tetragonal NbPd<sub>3</sub> (001)/monoclinic InGa<sub>3</sub>N<sub>4</sub> (010) [wurtzite (11-20)] by r2SCAN+rVV10 (remark: this method failed a lab check: work of separation) => work of separation 4.03 J/m²
Fm-3m SrF2(111) on R-3m Sb2Te3(0001) by r2SCAN+rVV10 => work of separation 0.245 J/m², shortest distance across 3.64 Å, interface dipole 0.000658 eV